Formula; System; Method; Remark; Result
Sc/V co-substituted Pca2₁ ZrO2 (Sc on 6.25% of cation sites, V on 6.25% of cation sites); zero external stress, single Zr28Sc2V2O64 SQS cell, lowest-lying free (unconstrained) switching path found, 32-f.u. cell; HSE06 on r2SCAN+rVV10 geometries; not checked against measurements; activation barrier for ferroelectric switching 4.8 meV per formula unit
vacancy-compensated ZrO2:Al (space group Pca21, 12.5 at.% Al on a cation basis, 3.12% of O sites empty, dopants filling neighboring cation planes ⊥ c in turn); stress-free Zr28Al4O62 supercell, uniform polarization switching through the Pbcm phase, oxygen passing through the cation planes; r2SCAN+rVV10; "not checked against measurements; the polar phase is strongly distorted"; "activation barrier for ferroelectric switching 93.9 meV per formula unit; relative energy of the reversed state (initial state = 0, dopants not redistributed) -0.1 meV per formula unit; P_s along c (ΔP/2) 75.1 μC/cm2"
ZrO2 (Pca2₁) doped with Sn at 6.25% of the cation sublattice; (111) epitaxial film, biaxial strain of +2%, alloy modelled by one Zr30Sn2O64 SQS, spatially uniform switching via a tetragonal structure; DFT (LDA); not checked against measurements; "activation barrier for ferroelectric switching 29.3 meV per formula unit; relative energy of the reversed state (initial state = 0, dopants not redistributed) 5.3 meV per formula unit; P_s along c (ΔP/2) 48.6 μC/cm2"
polar orthorhombic (Pca21) HfO2 with Sr on 3.12% of the cation sites and Nb on 6.25% of the cation sites; stress-free, one quasi-random Hf29Nb2SrO64 cell, lowest unconstrained path found for polarization reversal in 32 formula units; DFT-PBEsol; not checked against measurements; activation barrier for ferroelectric switching 55.9 meV per formula unit
Zn-Hf co-doped wurtzite AlN with 16.7% Zn and 16.7% Hf on the cation sites; (0001) film under +3% biaxial strain, one quasirandom Al32Zn8Hf8N48 supercell, lowest of the unconstrained polarization-reversal paths found, 48 f.u. reversed; DFT (LDA); not checked against measurements; activation barrier for ferroelectric switching 56.1 meV per formula unit
Hf0.5Zr0.5O2:Mg (Pca2₁, 3.12% cation-site substitution, 1.56% of O sites vacant for charge balance); (001) film, +3% biaxial strain, Zr16Hf15MgO63 SQS cell, homogeneous polarization switching via Pbcm with O crossing the cation planes; DFT-PBEsol; not checked against measurements; "activation barrier for ferroelectric switching 155.5 meV per formula unit; relative energy of the reversed state (initial state = 0, dopants not redistributed) 0.6 meV per formula unit; P_s along c (ΔP/2) 71.6 μC/cm2"
polar orthorhombic ZrO2 (S.G. 29, Pca21), 3.12% O site vacancies, uncompensated; Zr32O62 supercell of a (111) film at +2% biaxial strain, uniform switching path through the tetragonal structure; DFT (r2SCAN); not checked against measurements; "activation barrier for ferroelectric switching 30.8 meV per formula unit; relative energy of the reversed state (initial state = 0, dopants not redistributed) 2.4 meV per formula unit; P_s along c (ΔP/2) 47.4 μC/cm2"
wurtzite-type BeO with zinc substituted on 16.7% of the cation sites; stress-free, one Be40Zn8O48 SQS, homogeneous ferroelectric reversal along the path through the layered-hexagonal nonpolar reference; r2SCAN+rVV10; not checked against measurements; "activation barrier for ferroelectric switching 265.7 meV per formula unit; relative energy of the reversed state (initial state = 0, dopants not redistributed) 0.4 meV per formula unit"
polar o-phase ZrO2 (Pca21, No. 29) with Se at an anion-site fraction of 3.12%; stress-free Zr32O62Se2 supercell, lowest-barrier unconstrained polarization reversal pathway found in 32 f.u.; HSE06 on r2SCAN+rVV10 geometries; not checked against measurements; activation barrier for ferroelectric switching 24.9 meV per formula unit
Mg-Hf co-doped wurtzite AlN with 16.7% Mg and 16.7% Hf on the cation sites; (0001) thin film, in-plane biaxial strain -3%, one Al32Mg8Hf8N48 quasirandom supercell, homogeneous ferroelectric switching along the path through the planar h-BN-like configuration; DFT (r2SCAN); not checked against measurements; "activation barrier for ferroelectric switching 488.0 meV per formula unit; relative energy of the reversed state (initial state = 0, dopants not redistributed) -5.6 meV per formula unit; P_s along c (ΔP/2) 133.8 μC/cm2"
Be-Ge co-doped wurtzite AlN with 8.33% Be and 8.33% Ge on the cation sites; stress-free, one Al40Be4Ge4N48 SQS, homogeneous ferroelectric reversal along the path through the layered-hexagonal nonpolar reference; DFT-PBEsol; not checked against measurements; "activation barrier for ferroelectric switching 224.4 meV per formula unit; relative energy of the reversed state (initial state = 0, dopants not redistributed) 0.0 meV per formula unit; P_s along c (ΔP/2) 136.0 μC/cm2"
Hf0.25Zr0.75O2:Sr (Pca2₁, 3.12% cation-site substitution, 1.56% of O sites vacant for charge balance); zero external stress, single Zr24Hf7SrO63 SQS cell, lowest-lying free (unconstrained) switching path found, 32-f.u. cell; DFT (LDA); not checked against measurements; activation barrier for ferroelectric switching 29.4 meV per formula unit
Hf0.5Zr0.5O2 (Pca2₁) doped with Ti at 12.5% of the cation sublattice; (111) layer under equibiaxial strain of +2%, one Hf14Zr14Ti4O64 special quasi-random cell, domain-wall-free switching with interchange of spacer and polar sublayers; DFT (LDA); not checked against measurements; "activation barrier for ferroelectric switching 67.8 meV per formula unit; relative energy of the reversed state (initial state = 0, dopants not redistributed) -1.3 meV per formula unit; P_s along c (ΔP/2) 47.8 μC/cm2"
Hf0.5Zr0.5O2:Zn (Pca2₁, 3.12% cation-site substitution, 1.56% of O sites vacant for charge balance); (001) layer under equibiaxial strain of 0%, one Zr16Hf15ZnO63 special quasi-random cell, domain-wall-free switching with interchange of spacer and polar sublayers; r2SCAN+rVV10; not checked against measurements; "activation barrier for ferroelectric switching 54.0 meV per formula unit; relative energy of the reversed state (initial state = 0, dopants not redistributed) 16.9 meV per formula unit; P_s along c (ΔP/2) 50.6 μC/cm2"
HfO2 (Pca2₁) doped with Sn at 6.25% of the cation sublattice; (111) film, +2% biaxial strain, Hf30Sn2O64 SQS cell, homogeneous polarization switching via Pbcm with O crossing the cation planes; DFT (LDA); not checked against measurements; "activation barrier for ferroelectric switching 185.5 meV per formula unit; relative energy of the reversed state (initial state = 0, dopants not redistributed) 4.0 meV per formula unit; P_s along c (ΔP/2) 72.1 μC/cm2"
wurtzite AlN with Si on 8.33% of the cation sites and C on 8.33% of the anion sites; stress-free, one quasi-random Al44Si4C4N44 cell, uniform polarization reversal through the layered hexagonal structure; DFT (r2SCAN); not checked against measurements; "activation barrier for ferroelectric switching 282.6 meV per formula unit; relative energy of the reversed state (initial state = 0, dopants not redistributed) 17.1 meV per formula unit; P_s along c (ΔP/2) 138.1 μC/cm2"